First-principles data

At the SevenNet-l3i5 (machine-learned potential) level, tetragonal ordered Sn0.75Ge0.25O2 [P-4m2] shows a volume of 13.4 Å³/atom.

At the r²SCAN level, cubic ordered RbMg0.5Cd0.5F3 [Fm-3m] shows a volume of 15.1 Å³/atom.